Q: What does GGA-PBEsol give for WRhPtPd (P4mm)?
A: The ΔH_f is -0.20 eV/atom.

Task: estimate the HSE result for Mn2Mg5Ga (Pbam).
Answer: electronic DOS in a window of about ±0.4 eV centered on the Fermi energy 0.401 states/eV per atom, spin polarization P close to the Fermi level -19.43 % and maximum spin magnetic moment on a single atom 4.521 Bohr magnetons

Q: What does SCAN+rVV10 give for Zn3Hg2SeTe4 (R3m) (remark: doubtful: it includes the strain energy of another functional's geometry)?
A: The ΔH_f is -0.32 eV/atom.

Task: estimate the GGA-PBEsol result for Ir7In (Fm-3m).
Answer: ΔH_f 0.05 eV/atom

Q: What does PBEsol+DMFT give for Ni12In2AlGa (I4/mmm) ((001) biaxial strain, ε = -1.6%)?
A: The long-time d-shell moment in the paramagnet (maximum over sites) is 0.181 Bohr magnetons, the largest unscreened (instantaneous) d-shell local moment is 1.009 Bohr magnetons and the mass enhancement m*/m is 1.738.

Q: What does MACE-MPA-0 (machine-learned potential) give for Lu6CN2 (C2/m)?
A: The G_H is 34.86 GPa, the VRH Young's modulus is 92.35 GPa, the polycrystalline Poisson's ratio ν (Hill average) is 0.325, the polycrystalline P-wave velocity is 3.599 km/s, the transverse sound velocity v_t of the polycrystalline aggregate is 1.835 km/s and the Θ_D (elastic) is 227.7 K.

Task: estimate the LDA result for Pt3HgIn2 (P4/mmm).
Answer: average volume per atom 17.0 Å^3/atom

Task: estimate the r²SCAN result for Pd2Sn3 (P63/mmc).
Answer: electronic DOS in a window of about ±0.2 eV centered on the Fermi energy 0.311 states/eV per atom